Calculated properties

GaN (gallium(III) nitride), Sc_Ga–V_Ga complex, charge -1, spin 1, about Cs symmetry, nucleus: Ga with 4 N at 1.92 to 1.94 Å, 1.93 Å from the atom with the most spin, mean of 2 alike by r²SCAN on HSE06 geometries (remark: the isotropic part lacks core polarization; in a test radical the isotropic part was over 25% off the all-electron value) → isotropic ⁶⁹Ga hyperfine coupling a -49.7 MHz, axial ⁶⁹Ga hyperfine coupling b (A∥ = a + 2b) 1.61 MHz
gaseous NbF5(py)⁻, doublet, anion of: pentafluoro(pyridine)niobium by ωB97X-D3(BJ) → Hirshfeld charge on the Nb atom 0.72 e, least positive Hirshfeld charge on one F atom -0.39 e, most positive Hirshfeld charge on one F atom -0.33 e, Hirshfeld charge on the pyridine ligand 0.09 e, Hirshfeld spin population on the Nb atom 0.81, lowest Hirshfeld spin population on one F atom 0.00
amorphous oxide of Ga and Zn in the atomic ratio 1:1, Ga atom (with a share of the trapped electrons; neighbours O at 1.89, 1.89 and 1.90 Å; nearest metal Zn at 2.51 Å; 3.22 Å from the defect) at interstitial H (charge -1; as a hydroxyl; nearest metals Zn at 2.5 Å, Ga at 2.5 Å, Zn at 2.5 Å, Ga at 2.6 Å and Ga at 3.0 Å) by LAK ΔSCF on r²SCAN geometries (remark: not checked against measurements; a learned potential made the glass; metals trap two of the electrons; includes a lasting rearrangement of the glass; without the cell's charged background, about 0.2 eV higher per unit of positive charge) → core-level Ga 2p binding-energy shift (relative to its element's mean in the defect-free film) -0.98 eV
amorphous In-Ga-Zn oxide (In:Ga:Zn = 1:1:2), Zn atom (neighbours O at 1.91, 1.98 and 2.05 Å; nearest metal In at 3.00 Å; 2.16 Å from the defect) at an O vacancy with one H 4.7 Å away (charge 0; as H on metal; the missing O was bonded to 1 In and 2 Zn; the metals nearest to the vacant site are In at 1.6 Å, Zn at 2.2 Å, Zn at 2.4 Å, Zn at 3.1 Å and Ga at 3.4 Å) by HSE06 on r²SCAN geometries (remark: not checked against measurements; a learned potential made the glass; it may ionize in a larger cell; the isotropic part lacks core polarization; this form is never the stable one in HSE06) → isotropic ⁶⁷Zn hyperfine coupling 93.0 MHz, principal ⁶⁷Zn hyperfine value (smallest in size) 87.0 MHz, principal ⁶⁷Zn hyperfine value (middle in size) 90.0 MHz, principal ⁶⁷Zn hyperfine value (largest in size) 103 MHz
intermediate in the aqueous cleavage of the Ga-O bond of Ga(OH)2(H2O)-OSi(OH)3 (a cluster model of a silicate of Ga) by F⁻, 3 further explicit waters, etchant at 1 mol/L, a path on which the metal first binds the new group; at this point: with the bond whole and a new group other than water on the metal by ωB97M-V/SMD//B3LYP-D4 → Ga-O Wiberg bond order (bond to the leaving group) 0.62, intrinsic atomic orbital charge on the central Ga 1.40 e, intrinsic atomic orbital charge on the leaving O -1.03 e, Ga-F Wiberg bond order (new bond) 0.57
hydrogenated amorphous silicon carbide (SiC:H) with 42% H (modelled as Si40C44H60), reaction Si-CH3 + HBr → Si-Br + CH4 of one molecule with one Si-CH3 bond, at one 1.89 Å bond picked as typical, with the attacked Si bonded to 3 C and 1 Si, and the leaving C to 3 H and 1 Si at angles of 107°, 107° and 119° to the bond by r²SCAN+rVV10 (remark: barely checked against measurements; the glass is a bond-switching model; probably about 0.2 eV too low, to judge by coupled cluster on molecules; the highest of 2 saddles) → transition-state energy (relative to the free gas and the empty glass) 1.39 eV, activation barrier (from the molecule's lowest state beside the bond) 1.95 eV
Be-substituted 3C-SiC (F-43m, 1.56% of the Si sublattice, dopant concentration 7.6×10²⁰ cm⁻³), ordered neutral dopants, r2SCAN lattice parameters of the pristine host, site symmetry 3m, spin-orbit coupling neglected by LAK on r²SCAN geometries (remark: the same calculation in HSE06 missed its lab check; another form is close in energy, and other methods may prefer it) → calculated change in the band gap on doping (between the host-like band edges) -0.018 eV
the aqueous cleavage of the Hf-N bond of HfF3-NHHf(OH)3 (a cluster model of the oxidised surface of a nitride of Hf) by acid hydrolysis with H3O⁺, 3 further explicit waters, etchant at 1 mol/L, hydrolysis by LC-ωPBE-D3(BJ)/SMD//B3LYP-D4 (remark: this method missed its lab check; the metal has fewer neighbors than in many solids, so may react far more easily than its film; the metal may hold too few waters; ωB97M-V's barriers on metals are below measured ones; forms with a further bridge, which can be much lower, were left out) → Gibbs energy barrier at 25 °C (largest rise from the reactants or any minimum reached first) 77.2 kJ/mol, log10 of the Eyring rate per bond in s⁻¹ (25 °C, 1 mol/L of etchant) -0.7
gas-phase protonolysis of CpRh(butadiene) by PH3, giving Rh(CH2CHCHCH2)(PH2) and CpH by ωB97M-V//ωB97X-D3(BJ) (remark: this method missed its lab check on transition metals' reaction enthalpies) → reaction enthalpy at 298 K 178.0 kJ/mol, Gibbs energy of reaction at 100 °C and 1 bar 161.8 kJ/mol, Gibbs energy of reaction at 200 °C and 1 bar 157.4 kJ/mol, Gibbs energy of reaction at 300 °C and 1 bar 152.9 kJ/mol, Gibbs energy of reaction at 400 °C and 1 bar 148.4 kJ/mol
amorphous In-Ga-Zn oxide (In:Ga:Zn = 1:4:1), O atom (bonded to 1 In and 2 Zn; 3.90 Å from the defect) at an O vacancy holding two H (charge 0; as two H on metals; the missing O was bonded to 2 Ga and 1 Zn; nearest metals Ga at 1.8 Å, Ga at 2.4 Å, Zn at 2.6 Å, Ga at 3.0 Å and Ga at 3.6 Å) by DFT (r2SCAN) (remark: such values missed their lab check; a learned potential made the glass; includes a lasting rearrangement of the glass) → quadrupole coupling C_Q of ¹⁷O 4.16 MHz, field-gradient asymmetry η 0.37
amorphous InGaZnO4 with 6.9 OH per nm², reaction O-SiH(NMe2)2* + H2O → O-SiH(NMe2)(OH)* + HNMe2 (co-reactant's ligand exchange; following O-H* + SiH(NMe2)3 → O-SiH(NMe2)2* + HNMe2; the grafted Si is bonded to one O of the surface), 1.16 nm² cell by r²SCAN+rVV10 (remark: one patch of a glass that a learned potential made) → highest occupied level of the slab (before the step, relative to vacuum) -5.55 eV, lowest unoccupied level of the slab (before the step, relative to vacuum) -3.71 eV, highest occupied level of the slab (after the step, with any gaseous product gone, relative to vacuum) -5.57 eV, lowest unoccupied level of the slab (after the step, with any gaseous product gone, relative to vacuum) -3.78 eV
SiO2/4H-SiC(11-20) interface, Si atom (bonded to 3 O at 1.61 to 1.72 Å and 1 C at 1.79 Å; 2.9 Å from the defect's centre; 0.5 Å into the amorphous SiO2 from the interface) at Si on C's site (charge +4; 2.4 Å into the 4H-SiC from the interface) in a stack by HSE06 ΔSCF (remark: atoms' shifts narrowly missed their lab check; one small model of the interface; includes a wider rearrangement of the stack; atoms move off their sites; the frozen core made Si's shifts 12% too large in test molecules) → core-level Si 2p binding-energy shift (relative to the same atom without the defect) 4.15 eV
fluorinated rutile GeO2(110) with 5.6 terminal F/nm² and 5.6 bridging F/nm², plus 0.9 adsorbed HF/nm², simulation cell with a 1.07 nm² cross-section parallel to the surface by r²SCAN+rVV10 (remark: from a provisional projection; sensitive to the slab's thickness) → mean H-F ICOHP (added H bonded to 1 F) -9.38 eV, mean H-F bond order ICOBI (added H bonded to 1 F) 0.69
β-gallium(III) oxide, Cl_O–Li_Ga complex, charge 0, spin 1/2, on the Ga site with 4 O at a mean 1.84 Å and the O site with 3 Ga at a mean 1.91 Å, about C1 symmetry, nucleus: O with 1 Li at 1.88 Å and 2 Ga at 1.89 to 2.00 Å, with the most spin by DD-PBE0 on HSE06 geometries → isotropic ¹⁷O hyperfine coupling a -61.0 MHz, axial ¹⁷O hyperfine coupling b (A∥ = a + 2b) -125 MHz, quadrupole coupling eQVzz/h of ¹⁷O -12.3 MHz, net spin on the atom (in its Voronoi cell) 0.812 electrons
amorphous oxide of Ga and Zn in the atomic ratio 1:2, O atom (bonded to 1 Ga and 2 Zn; 3.94 Å from the defect) at an O vacancy (charge +2; the missing O was bonded to 1 Ga and 2 Zn; nearest metals Zn at 2.4 Å, Ga at 2.4 Å, Zn at 3.0 Å, Zn at 3.2 Å and Zn at 3.5 Å) by LAK on r²SCAN geometries (remark: such values missed their lab check; a learned potential made the glass) → quadrupole coupling C_Q of ¹⁷O 3.68 MHz
gas-phase formation of W(NH2)3Cl3 and HCl from W(NH2)2Cl4 and NH3 by protonolysis by ωB97M-V//ωB97X-D3(BJ) (remark: this method missed its lab check on transition metals' reaction enthalpies) → reaction enthalpy at 298 K 6.8 kJ/mol, Gibbs energy of reaction at 100 °C and 1 bar 8.3 kJ/mol, Gibbs energy of reaction at 200 °C and 1 bar 8.0 kJ/mol, Gibbs energy of reaction at 300 °C and 1 bar 7.5 kJ/mol, Gibbs energy of reaction at 400 °C and 1 bar 6.8 kJ/mol
HfZrO4 [Pc], Sb on Hf's site, polar orthorhombic phase, Hf and Zr in alternate (001) planes, charge 0, spin 1/2, about C1 symmetry by hybrid DFT (HSE06) (remark: this charge is never the stable one) → net spin on all the Hf atoms 0.02 electrons, net spin on all the O atoms 0.61 electrons, net spin on all the Sb atoms 0.34 electrons, net spin on all the Zr atoms 0.03 electrons
AlN(10-10), with one F on each top Al and one H on each top N, N atom (bonded to 2 C and Hf; one of 3 alike) of intact adsorbed Hf(NMe2)4, surface coverage 1.08 nm⁻² by r²SCAN on r²SCAN+rVV10 geometries → Bader charge of N (ground state) -1.29 e, Bader charge of N (with the core hole, counting its charge) -1.19 e, adsorbate's gain of Bader electrons with the core hole (which overstates the charge transfer) 0.12, range of the initial-state N 1s shifts over the like atoms (highest less lowest) 0.13 eV
amorphous oxide of Ga and Zn in the atomic ratio 2:1, Zn atom (with a share of the trapped electrons; neighbours O at 2.10, 2.12 and 2.14 Å; nearest metal Ga at 2.43 Å; 4.0 Å from the defect) at interstitial H (charge -1; as a hydroxyl; nearest metals Ga at 2.4 Å, Zn at 2.7 Å, Ga at 2.8 Å, Ga at 3.0 Å and Ga at 3.0 Å) by LAK ΔSCF on r²SCAN geometries (remark: not checked against measurements; a learned potential made the glass; metals trap two of the electrons; without the cell's charged background, about 0.2 eV higher per unit of positive charge) → core-level Zn 2p binding-energy shift (relative to its element's mean in the defect-free film) 0.16 eV
adsorbed Al(CH3) on Rh(100) by rev-vdW-DF2 → net Bader charge on the adsorbate 1.25 e, work function change on adsorption (one adsorbate per 1.16 nm²) -0.15 eV, highest harmonic wavenumber of the adsorbate 3024 cm-1
Zr(CH3O)(CH3) adsorbed on Al-terminated D023-ZrAl3(110) by r²SCAN+rVV10//rev-vdW-DF2 (remark: the same calculation in rev-vdW-DF2 missed its lab check) → formation energy (against Zr(s), CH4(g), H2O(g) and H2(g)) -0.70 eV
β-Si3N4(10-10) with 4.5 NH2 and 4.5 NH per nm², etch step (*N)SiF3 + H2O(g) → *NH + SiF3(OH)(g) (H2O breaking the last Si-N back bond; once the site has reacted with 2 HF; the site also has a dative bond to *NH2), 1.32 nm² cell by r²SCAN+rVV10 → zero-point correction to the activation barrier (from the adsorbed state) -0.04 eV, zero-point correction to the transition-state energy (relative to the separated reactants) 0.04 eV, zero-point correction to the adsorption energy before reaction 0.08 eV, zero-point correction to the reaction energy (from the separated reactants to the separated products) 0.01 eV
hydroxyl-covered monoclinic HfO2(-111) with OH densities of 2.3 nm⁻² (terminal) and 2.3 nm⁻² (bridging), surface O atom (bonded to H and 3 Hf; donating an H bond to Cl; 1.2 Å below the adsorbate-free surface's top heavy atom) beside reacted WCl6 (split into Cl5W (on Hf and O) and Cl (on Hf)), surface coverage 0.76 nm⁻² by r²SCAN+rVV10 (remark: other products may be lower) → bond length O-H 0.97 Å, shortest bond length O-Hf 2.26 Å, longest bond length O-Hf 2.35 Å, hydrogen-bond length from H to its acceptor (donated to Cl) 2.26 Å
thermal ALD of CuAl2 on Al/Cu-terminated θ-CuAl2(101) from Cu(hfac)2, then Al(N(CH3)2)3, then H2, doses: 10 Pa for 2 s then 100 Pa for 10 s then 100 Pa for 10 s, with 5 s purges, hfac: hexafluoroacetylacetonate by a mean-field microkinetic model on optB88-vdW//rev-vdW-DF2 (worse than guessing on published processes) (remark: this model missed its lab check; the precursor already loosens a ligand as it lands; the model has no sink for the precursor's carbon, so any that stays limits growth; saturation is unsure, as dense layers rebuild the surface; no growth of CuAl2, with solid C favoured; that may be false, as this functional puts deposition too far uphill; the co-reactant alone keeps depositing its own metal) → net Al growth per cycle (300 °C) 0.00 atoms/nm², net Cu growth per cycle (300 °C) 0.00 atoms/nm²
gaseous BMe2(hfac)⁻, doublet, anion of: (hexafluoroacetylacetonato)dimethylborane by ωB97X-D3(BJ) → zero-point energy 3.928 eV
amorphous oxide of In and Ga in the atomic ratio 1:5, O atom (bonded to 1 In and 2 Ga at 1.82 to 2.08 Å) (the lower in coupling of 2 such), quenched structure 5, no defects by r²SCAN with semicore states (remark: such values missed their lab check; a learned potential made the glass) → quadrupole coupling C_Q of ¹⁷O 3.25 MHz
α-molybdenum ditelluride, Cd_Mo by r²SCAN+rVV10 with HSE06 band edges → transition level above valence band (0/-1) 0.65 eV, transition level below conduction band (0/-1) 0.54 eV
aqueous-solution reaction SiF3(Si(GeH3)(SiH3)2) + H2O2 ⇌ SiF3(OSi(GeH3)(SiH3)2) + H2O, read left to right, purely implicit solvation in pure water, undissociated molecules at 1 M by PBE0-D3(BJ)/SMD//B3LYP-D4 (remark: checked against only a few measurements) → Gibbs energy of reaction at 25 °C -475.1 kJ/mol
non-crystalline Al2O3 carrying 7.2 OH per nm² of surface, surface Al atom (bonded to 4 O, and to N of the adsorbate; 1.7 Å below the adsorbate-free surface's top heavy atom) beside intact adsorbed Zr(NEtMe)4, surface coverage 0.45 nm⁻² by r²SCAN ΔSCF on r²SCAN+rVV10 geometries (remark: its lab check passed, but had no case like this; one small patch, and a learned potential made the glass; the surface is metastable, as it has a lower form; at best metastable, as a reacted form is lower; a bond of the surface opens) → core-level Al 2p3/2 binding-energy shift (relative to the substrate's own line) 0.35 eV, initial-state part of the Al 2p3/2 shift (relative to the substrate's own line) 0.45 eV, final-state (screening) part of the Al 2p3/2 shift (relative to the substrate's own line) -0.10 eV
amorphous oxide of In and Zn in the atomic ratio 1:1, O atom (bonded to 4 Zn; 3.74 Å from the defect) at interstitial H (charge -1; as a hydroxyl; nearest metals Zn at 2.3 Å, In at 2.5 Å, Zn at 2.5 Å, Zn at 2.7 Å and In at 3.0 Å) by HSE06 on r²SCAN geometries (remark: such values missed their lab check; a learned potential made the glass; it may ionize in a larger cell; metals trap two of the electrons, and in HSE06 such forms are almost never as stable as charge +1; includes a lasting rearrangement of the glass) → quadrupole coupling C_Q of ¹⁷O -2.51 MHz
gas-phase dissociative ionization e⁻ + AlCl2(SMe) → AlCl2 + SMe⁺ (rearranged) + 2 e⁻ by B2GP-PLYP-D3(BJ)//ωB97X-D3(BJ) (remark: not checked against measurements) → thermochemical threshold energy at 0 K 11.65 eV
WN [Pm-3m], interstitial V by PBEsol on r²SCAN geometries → magnetic moment of V 0 μB